DFT results

Crystal	System	Theory	Remark	¹⁷O quadrupole coupling C_Q (eQV_zz/h) [MHz]
amorphous InGaZnO4 of low density (5.24 g/cm³)	O atom (bonded to 2 Ga and 1 Zn; to 2 Ga and 2 Zn without the defect; 2.65 Å from the defect) at an O vacancy holding one H (charge +1; as H on metal; the missing O was bonded to 2 Ga and 1 Zn; nearest metals Ga at 1.7 Å, Ga at 1.8 Å, Zn at 3.4 Å, Ga at 3.9 Å and In at 3.9 Å)	LAK on r2SCAN geometries	such values missed their lab check; a learned potential made the glass	-3.73